Simulation summary

hydroxylated hexagonal La2O3(0001), with 10.0 OH per nm², reaction OH* + AcOH → OAc* + H2O (surface group's replacement), 1.20 nm² cell by r2SCAN+rVV10 (remark: the product isn't quite the equation's) => product-state bond length of the newly formed La–O bond 2.53 Å